Formula & Symmetry & Case & Method & Theoretical band gap [eV] & experiment \\
\hline
YAuZnAl2 & I4mm & - & HSE12s & 0.00 & - \\
InGa2 & Fd-3m & fixed MgGa2 cell & hybrid DFT (HSE06) & 0.00 & - \\
antiperovskite La3AlC & - & fixed La3AlO cell & DFT (r2SCAN) & 0.00 & - \\
HfTaNb & P3m1 & - & PBEsol+DMFT & 0.00 & - \\
NbSe2 & C2/m & - & r2SCAN+D3(BJ) & 0.00 & NbSe2 (2H, P63/mmc): band gap 0 eV (a metal, no gap) \\
ScInN2 & C2/m & +2.4% [001] uniaxial strain & DFT (r2SCAN) & 1.81 & - \\
SrHN & I4mm & - & DFT (r2SCAN) & 2.28 & - \\
RbAg3Te2 & P-3m1 & -0.8% biaxial strain in the (0001) plane & rMS-RPBEl & 2.14 & - \\
Ge3Si4C7 & R3m & - & r2SCAN+rVV10+SOC & 2.10 & - \\
Y2AlSi2 & Immm & +0.5% isotropic strain within the (001) plane & hybrid DFT (HSE06) & 0.00 & - \\
Na2Pd3O4 & Immm & -1% [001] uniaxial strain & hybrid DFT (HSE06) & 1.97 & - \\
Na2Li2BaP2 & R-3m & - & M05-2X & 3.51 & - \\
AgCu2AuSn2 & I4mm & [110], [001] shear strain component = +5.4% & HISS+SOC & 0.00 & - \\
Zr2ZnIn & I4/mmm & - & hybrid DFT (HSE06) & 0.00 & - \\
CsRbCdMg2O4 & Cm & - & AM05 & 1.69 & - \\
SnSi7 & P3m1 & +3.6% biaxial strain parallel to (0001), zero out-of-plane strain & DFT-PBEsol & 0.00 & - \\